a-InGaO (In:Ga = 1:2), O atom (bonded to 1 In and 2 Ga; 3.30 Å from the defect) at an O vacancy holding one H (charge +1; as H on metal; the missing O was bonded to 3 Ga; nearest metals Ga at 1.9 Å, Ga at 1.9 Å, Ga at 2.6 Å, In at 3.2 Å and Ga at 3.3 Å) by r²SCAN (remark: such values missed their lab check; a learned potential made the glass) => ¹⁷O NMR quadrupolar coupling parameter C_Q 5.26 MHz, η (EFG) 0.45
Si(111) surface with each outermost Si atom capped by one H atom, C atom (in C3H7O; bonded to H, O and 2 C) of reacted acetone (turned into C3H7O (with H from the slab, on Si)), areal coverage of 0.87 per square nanometer by HSE06 ΔSCF on r2SCAN+rVV10 geometries (remark: other products may be lower) => binding energy E_b of the carbon 1s level with respect to the vacuum level of the surface without adsorbates (calibrated to one measured line) 291.01 eV
single nitrogen vacancy near the interface of fully strained Al₀.₅Ga₀.₅N on (0001)-oriented GaN, depth 4.1 Å in Al₀.₅Ga₀.₅N from interface 2, GaN N-face (0001̄) contacting Al₀.₅Ga₀.₅N, bonded to 2 Al and 2 Ga by HSE06 (remark: one site in one model; this method missed its lab check) => ε(+3/+1) − E_VBM, GaN 0.37 eV, E_c − E(+3/+1), GaN 2.84 eV, ε(+3/+1) − E_VBM, Al₀.₅Ga₀.₅N 0.80 eV, E_c − E(+3/+1), Al₀.₅Ga₀.₅N 3.35 eV, ε(+1/0) − E_VBM, GaN 3.11 eV, E_c − E(+1/0), GaN 0.10 eV
beta-gallium sesquioxide [C2/m, #12], Ir replacing Ga (IrGa), Ga sublattice position coordinated by 6 O atoms, mean separation 2.00 Å, total spin magnetization 2 μB (charge state +2), 1 μB (charge state +1) by HISS (remark: such values missed their lab check) => reorganisation energy λ for q = +2, starting at the q = +1 equilibrium geometry 0.85 eV, HR factor, q = +2, starting at the q = +1 geometry 15, effective phonon energy at charge +2, +2/+1 configuration coordinate 48 meV, reorganisation energy λ for q = +1, starting at the q = +2 equilibrium geometry 0.87 eV, HR factor, q = +1, starting at the q = +2 geometry 16, effective phonon energy at charge +1, +2/+1 configuration coordinate 48 meV
monoclinic HfO2 [P21/c], Si on Hf's site next to interstitial H, net spin 0 μB at charge +1 and 1 μB at charge 0 by r²SCAN (remark: one charge is never the lowest (negative U); from an extrapolated curve; such values missed their lab check) => reorganisation energy λ for q = 0, starting at the q = +1 equilibrium geometry 2.09 eV
a-InZnO (In:Zn = 1:2), O atom (bonded to 2 In and 2 Zn; 3.71 Å from the defect) at an O vacancy holding two H (charge +2; as one H on metal and a hydroxyl; the missing O was bonded to 2 In and 2 Zn; nearest metals Zn at 1.9 Å, In at 2.4 Å, Zn at 2.7 Å, In at 2.7 Å and Zn at 3.1 Å) by r²SCAN (remark: not checked against measurements; a learned potential made the glass; without the cell's charged background, about 0.2 eV higher per unit of positive charge; with the core hole its sign may differ) => O 1s binding energy shift in the initial-state approximation, relative to the O mean in the pristine film -0.19 eV, defect-induced initial-state shift in the O 1s binding energy of the same atom -0.05 eV
substitutional Cl on the O site in amorphous In-Zn-O (In:Zn = 1:1), averaged across sites by HSE06 (relaxed in HSE06) + transition-state theory with r2SCAN prefactors (remark: a learned potential made the glass; not checked against measurements; a lower hop is often missed; one hop doesn't show how mobile it is) => lg of the lowest-barrier Cl migration-hop rate in s⁻¹, charge +1, at 100 °C -15.2, lg of the lowest-barrier Cl migration-hop rate in s⁻¹, charge +1, at 250 °C -7.1, lg of the lowest-barrier Cl migration-hop rate in s⁻¹, charge +1, at 400 °C -2.6
first reaction intermediate formed when the OH⁻ ion cleaves the Ge-Si bond of Ge(SiH₃)(OH)₂-SiH₃ (a model cluster for SiGe) in aqueous solution, no further explicit waters, etchant at 1 mol/L, associative path; at this point: adduct by B3LYP-D4/C-PCM => Ge–Si_LG distance (LG: leaving group) 2.405 angstrom
reaction AlH2(acac)* → AlH(acac)* + H* on Al/Cu-terminated θ-CuAl2(101), acac: acetylacetonate by harmonic transition-state theory on rev-vdW-DF2 (remark: this method missed its lab check on barriers; the surface itself rearranges) => 200 °C forward rate constant, log10(k/s⁻¹) 11.4, 300 °C forward rate constant, log10(k/s⁻¹) 11.6, 400 °C forward rate constant, log10(k/s⁻¹) 11.8, log10(k_rev/s⁻¹) at 300 °C, per site at unit coverages 9.0, log10 of the probability of reaction per surface impingement from the gas at 300 °C 0.0
F-covered ZrN(100) at a coverage of 7.2 F atoms/nm², starting from the clean surface, removal of one surface atom as ZrF4(g), cell area 0.84 nm² by rev-vdW-DF2//r2SCAN+rVV10 (remark: not checked against measurements; an upper bound) => energy of removal at the most favourable site found, using surface ligands where any are needed 3.94 eV
amorphous mixed oxide of indium, gallium and zinc in the atomic proportions 3:1:2, In atom (bonded to 5 O; 3.27 Å from the defect) at an O vacancy (charge +2; the missing O was bonded to 1 In, 1 Ga and 1 Zn; nearest metals Zn at 1.8 Å, Ga at 2.0 Å, In at 2.6 Å, In at 3.3 Å and In at 3.4 Å) by r²SCAN (remark: such values missed their lab check, which had only other elements; a learned potential made the glass; the structure isn't a minimum in HSE06) => quadrupole coupling constant C_Q of ¹¹⁵In 104 MHz, η (EFG) 0.73
C₂H₅* → CH₃* + CH₂* step on Al-terminated D0₂₃ ZrAl₃(110) by harmonic transition-state theory on rev-vdW-DF2 (remark: this method missed its lab check on barriers) => 200 °C forward rate constant, log10(k/s⁻¹) -4.9, 300 °C forward rate constant, log10(k/s⁻¹) -1.7, 400 °C forward rate constant, log10(k/s⁻¹) 0.5, log10(k_rev/s⁻¹) at 300 °C, per site at unit coverages -5.3
InGaZnO₄ (space group R3m) with 6.25% Ta substitution on the Zn sublattice (7.7×10²⁰ cm⁻³), gallium and zinc occupying different crystal layers, neutral dopant superlattice, r2SCAN cell parameters of the undoped host, site symmetry m (C_s), SOC excluded by r²SCAN (remark: not checked against measurements) => average energy above the valence band maximum of the Ta d level in the conduction band 4.07 eV, conduction-band Ta d-level bottom (VBM set to zero) 3.99 eV, top of the Ta d states in the conduction band, measured from the valence band maximum 4.17 eV, fractional occupation of the Ta d level in the conduction band 0.0 %, degree of localisation on Ta of the Ta d level in the conduction band 56 %
gaseous S(NMe2)2, name: bis(dimethylamido)sulfur by PBE0-D3(BJ)//ωB97X-D3(BJ) (remark: not checked against measurements) => vertical ionization potential 7.94 eV, adiabatic IP 7.08 eV
SiH₂I₂ adsorbed on the CH₂CHCH₂-precovered (1.7 nm⁻²), Ni/Si-terminated NiSi(111) surface, A = 1.16 nm² by r2SCAN+rVV10//rev-vdW-DF2 (remark: the same calculation in rev-vdW-DF2 missed its lab check on clean surfaces; an adsorbed state may be short-lived; it may split as it lands) => E_ad (negative = bound) -0.67 eV
BN [F-43m], Ag on B's site by r²SCAN (remark: this charge state isn't settled) => minimum Ag–N interatomic distance in charge state +2 1.90 angstrom, silver displacement from the lattice site in the +2 charge state 0.00 angstrom, minimum Ag–N interatomic distance in charge state 0 1.91 angstrom, silver displacement from the lattice site in the 0 charge state 0.05 angstrom
SiO₂ (amorphous, surface OH: 4.1 nm⁻²), band of the symmetric C-H stretch of CH2 bonded to C and N (2 modes per cell) at the reacting site after the step O-H* + SiMe3(NEt2) → O-SiMe2(NEt2)* + CH4, simulation cell of 1.5 nm² by PBEsol (remark: such values missed their lab check in r2SCAN+rVV10; one small patch, and a learned potential made the glass; the product may have lower forms) => intensity-weighted average harmonic wavenumber 2931 cm^-1
a shorted capacitor of polar (Pca21) HfO2 (001) between IrAl(110) electrodes, 8 cation planes thick, CsCl-type IrAl strained to fit the film, abrupt single-domain model, polarization counted from cubic fluorite, polarized from bottom to top, with one O moved from the film's outermost layer into the electrode at the top interface, one per 79 Å², neutral cell by PBEsol on r2SCAN+rVV10 geometries (remark: the same calculation in r2SCAN+rVV10 missed its lab check) => energy to remove that O from the film and insert it into the electrode 3.65 eV
the reaction Rh(acac)(cod)* + H* → Rh(cod)* + Hacac* on Rh(111) precovered with 5.1 H per nm², 1.57 nm² cell, Hacac: acetylacetone (enol), acac: acetylacetonate, cod: 1,5-cyclooctadiene by r2SCAN+rVV10//rev-vdW-DF2 (remark: the same calculation in rev-vdW-DF2 missed its lab check on clean surfaces' barriers; a lower path, on which other bonds change too, may exist; the slab's lower magnetic state isn't used) => E_a relative to separately adsorbed reactants 1.49 eV
dissociative electron attachment to gas-phase Cr(CO)₄(N₂) producing Cr(CO)₄⁻ and N₂ by B2GP-PLYP-D3(BJ)//ωB97X-D3(BJ) (remark: not checked against measurements; spin-contaminated) => thermodynamic threshold energy at 0 K -0.68 eV
alpha-aluminum(III) oxide, La–C complex (LaAl–CAl), charge +1, C1 symmetry, local vibrational mode: the 2nd highest of 3 by PBEsol at r2SCAN's lattice (remark: its lab check passed, but had no case like this) => harmonic frequency 1388 cm^-1
hafnium zirconate (HfZrO₄) [Pc, #7], H–Al complex (Hᵢ–Al_Hf), polar orthorhombic phase, Hf and Zr in alternate (001) planes, charge +1, spin 1/2, about C1 symmetry, nucleus: Hf with 7 O at 2.08 to 2.22 Å, 2.13 Å from the atom with the most spin by r2SCAN on HSE06 geometries (remark: a lower, rearranged state exists; the isotropic part lacks core polarization) => A_iso(¹⁷⁷Hf) -22.9 MHz, ¹⁷⁷Hf dipolar HFC A_dip (A∥ = A_iso + 2A_dip) -0.70 MHz
gas-phase dissociative ionization e⁻ + SbMe2(OSiMe3) → SbMe2 + OSiMe3⁺ (rearranged) + 2 e⁻ by PBE0-D3(BJ)//ωB97X-D3(BJ) (remark: not checked against measurements) => thermodynamic threshold energy at 0 K 9.60 eV
fluorinated MgO(111), with 13.1 F per nm², reaction Mg* + F* + Al(CH3)3(g) → Mg(CH3)* + AlF(CH3)2(g) at a top Mg atom (originally bonded to 3 O and 3 F), 1.22 nm² cell by rev-vdW-DF2//r2SCAN+rVV10 (remark: not checked against measurements) => reaction energy of the ligand's uptake 0.98 eV